{"compound": "substrate-free 1L 2H-MoTe₂ with one I adatom", "method": "HSE06", "remark": "such sites, shapes and spins missed their lab check", "height of the I atom above the sheet's outer atomic plane (charge 0) [Å]": 2.95, "Bader charge of the I atom (charge 0) [e]": -0.32, "net spin moment (charge -1) [μB]": 0.0, "distance from the I atom to its nearest neighbour, Te (charge -1) [Å]": 3.60, "height of the I atom above the sheet's outer atomic plane (charge -1) [Å]": 2.98, "Bader charge of the I atom (charge -1) [e]": -0.68}